{"compound": "Al2CoRu", "space_group": "P4/mmm, tetragonal", "method": "SevenNet-0 (machine-learned potential)", "lowest q = 0 optical phonon frequency ν_opt (minus sign if imaginary) [cm-1]": 117.0}
{"compound": "ordered InSe0.5S0.5", "system": "two-dimensional (2D) nanosheet, +2% in-plane uniaxial strain perpendicular to the shortest lattice vector", "method": "DFT-PBEsol", "lowest q = 0 optical phonon frequency ν_opt (minus sign if imaginary) [cm-1]": 38.52}
{"compound": "ordered Ge0.25Si0.75", "space_group": "P-4m2, tetragonal", "system": "+3% (100) biaxial strain, out-of-plane dimension fixed", "method": "GFN1-xTB (tight binding)", "lowest q = 0 optical phonon frequency ν_opt (minus sign if imaginary) [cm-1]": 110.4}
{"compound": "B20 OsSi", "method": "DFT-PBE", "lowest q = 0 optical phonon frequency ν_opt (minus sign if imaginary) [cm-1]": 122.6}
{"compound": "hcp Al", "method": "SevenNet-0 (machine-learned potential)", "lowest q = 0 optical phonon frequency ν_opt (minus sign if imaginary) [cm-1]": 123.1}
{"compound": "Nb3Hf2SiCN3", "space_group": "Imm2, orthorhombic", "method": "PET-MAD-S 1.6 (machine-learned potential)", "lowest q = 0 optical phonon frequency ν_opt (minus sign if imaginary) [cm-1]": -41.15}
{"compound": "SnMg2Se3", "space_group": "Immm, orthorhombic", "method": "DFT-PBEsol", "lowest q = 0 optical phonon frequency ν_opt (minus sign if imaginary) [cm-1]": 73.80}
{"compound": "PtVTi2", "space_group": "Fm-3m, cubic", "method": "PET-OMat-S (machine-learned potential)", "lowest q = 0 optical phonon frequency ν_opt (minus sign if imaginary) [cm-1]": 180.6}
{"compound": "Sn2InAg", "space_group": "P-6m2, hexagonal", "method": "MACE-MPA-0 (machine-learned potential)", "lowest q = 0 optical phonon frequency ν_opt (minus sign if imaginary) [cm-1]": 34.59}
{"compound": "K3As", "space_group": "Fm-3m, cubic", "method": "PET-MAD-S 1.6 (machine-learned potential)", "lowest q = 0 optical phonon frequency ν_opt (minus sign if imaginary) [cm-1]": 68.66}
{"compound": "ordered Sn0.5Ge0.5O2", "space_group": "Cmmm, orthorhombic", "system": "+1.6% strain along [100], no Poisson relaxation", "method": "PET-MAD-S 1.6+D3(BJ) (machine-learned potential)", "lowest q = 0 optical phonon frequency ν_opt (minus sign if imaginary) [cm-1]": 139.2}
{"compound": "Ru3Rh", "space_group": "P-6m2", "system": "-1% biaxial strain in the (0001) plane", "method": "DFT-PBE", "lowest q = 0 optical phonon frequency ν_opt (minus sign if imaginary) [cm-1]": 122.4}
{"compound": "TaRhCo2", "space_group": "P4/mmm", "system": "-0.75% biaxial strain in the (100) plane", "method": "DFT-PBE", "lowest q = 0 optical phonon frequency ν_opt (minus sign if imaginary) [cm-1]": 135.8}
{"compound": "BeCd5S3Se3", "space_group": "P3m1, trigonal", "method": "MACE-MPA-0 (machine-learned potential)", "lowest q = 0 optical phonon frequency ν_opt (minus sign if imaginary) [cm-1]": 21.65}
{"compound": "NbTiCl6", "space_group": "Fm-3m, cubic", "method": "SevenNet-0 (machine-learned potential)", "lowest q = 0 optical phonon frequency ν_opt (minus sign if imaginary) [cm-1]": -68.29}
{"compound": "ordered Sn0.5Ge0.25Si0.25", "space_group": "P3m1, trigonal", "system": "at 4.5 GPa", "method": "PET-OMat-S (machine-learned potential)", "lowest q = 0 optical phonon frequency ν_opt (minus sign if imaginary) [cm-1]": 33.36}
{"compound": "ZnMgSSe", "space_group": "Pmm2, orthorhombic", "method": "DFT-PBE", "lowest q = 0 optical phonon frequency ν_opt (minus sign if imaginary) [cm-1]": 82.41, "mean electronic dielectric constant ε∞": 5.357}
{"compound": "PbSnS2", "space_group": "P4/mmm, tetragonal", "system": "applied [110]–[001] shear of +4.5%", "method": "MACE-MPA-0 (machine-learned potential)", "lowest q = 0 optical phonon frequency ν_opt (minus sign if imaginary) [cm-1]": -106.1}
{"compound": "ordered Si0.5Ge0.5", "space_group": "Pmma, orthorhombic", "system": "-0.8% strain applied along the [001] axis", "method": "Tersoff (force field)", "lowest q = 0 optical phonon frequency ν_opt (minus sign if imaginary) [cm-1]": 179.0}
{"compound": "SnHfS4", "system": "two-dimensional (2D) nanosheet", "method": "DFT-PBEsol", "lowest q = 0 optical phonon frequency ν_opt (minus sign if imaginary) [cm-1]": 37.43}
{"compound": "InAlGe", "space_group": "P63/mmc", "method": "PET-OMat-S (machine-learned potential)", "remark": "doubtful: it relaxed to a cell whose proportions differ from the given one's by over 8%", "lowest q = 0 optical phonon frequency ν_opt (minus sign if imaginary) [cm-1]": -91.14}
{"compound": "HfWCN", "space_group": "R3m, rhombohedral", "method": "MACE-MPA-0 (machine-learned potential)", "lowest q = 0 optical phonon frequency ν_opt (minus sign if imaginary) [cm-1]": 53.64}
{"compound": "CGeSi4", "space_group": "Imm2, orthorhombic", "method": "PET-MAD-S 1.6 (machine-learned potential)", "lowest q = 0 optical phonon frequency ν_opt (minus sign if imaginary) [cm-1]": 124.8}
{"compound": "ordered Ti0.5Hf0.5S2", "space_group": "P3m1, trigonal", "method": "PET-OMAD-S+D3(BJ) (machine-learned potential)", "lowest q = 0 optical phonon frequency ν_opt (minus sign if imaginary) [cm-1]": 32.59}
{"compound": "MgS", "space_group": "P3m1, trigonal", "system": "under biaxial strain of +2% in the (0001) plane", "method": "DFT-PBE", "lowest q = 0 optical phonon frequency ν_opt (minus sign if imaginary) [cm-1]": 37.50, "mean electronic dielectric constant ε∞": 4.045, "long-wavelength index of refraction (isotropic average)": 2.011, "optical anisotropy Δn (ne − no)": -0.002, "expt.": "unstrained MgS (Fm-3m): refractive index 2.268 (at 589 nm, 298 K); unstrained MgS (rock-salt, Fm-3m): electronic permittivity 5.11"}
{"compound": "NbAlCr2Se6", "space_group": "R3, rhombohedral", "method": "PET-OMat-S (machine-learned potential)", "lowest q = 0 optical phonon frequency ν_opt (minus sign if imaginary) [cm-1]": 107.0}
{"compound": "PbRe2", "space_group": "I4/mmm, tetragonal", "method": "PET-OMAD-S (machine-learned potential)", "lowest q = 0 optical phonon frequency ν_opt (minus sign if imaginary) [cm-1]": 44.24}
{"compound": "LaH2F", "space_group": "P6/mmm, hexagonal", "system": "-1% strain applied along the [11-20] axis", "method": "DFT-PBEsol", "lowest q = 0 optical phonon frequency ν_opt (minus sign if imaginary) [cm-1]": 50.18, "mean electronic dielectric constant ε∞": 3.975}
{"compound": "LiYOSe", "space_group": "P3m1, trigonal", "method": "DFT-PBE", "lowest q = 0 optical phonon frequency ν_opt (minus sign if imaginary) [cm-1]": 88.78, "mean electronic dielectric constant ε∞": 4.974, "long-wavelength index of refraction (isotropic average)": 2.230}
{"compound": "ordered Mg0.5Zn0.5Se", "space_group": "P3m1, trigonal", "method": "PET-MAD-S 1.6 (machine-learned potential)", "lowest q = 0 optical phonon frequency ν_opt (minus sign if imaginary) [cm-1]": 56.40}
{"compound": "InBiF4", "space_group": "Cmmm", "method": "RPBE", "lowest q = 0 optical phonon frequency ν_opt (minus sign if imaginary) [cm-1]": -45.03}
{"compound": "CdHgSSe", "space_group": "R3m", "system": "-1% uniaxial strain along [0001]", "method": "DFT-PBEsol", "lowest q = 0 optical phonon frequency ν_opt (minus sign if imaginary) [cm-1]": 27.45}